First-principles data

crystal & space group & case & functional & electronic density of states near the Fermi level (within about 0.2 eV) [states/eV per atom] \\
\hline
HfSc$_5$Zn$_6$ & - & (010) surface slab, about 14 Å thick ({110} on the underlying cubic axes), with Y for the outermost Sc & GGA-PBEsol & 1.020 \\
(001)-oriented CMg$_2$Ni$_4$ surface & I4$_1$/amd & 5.6 Å film & GGA-PBEsol & 0.811 \\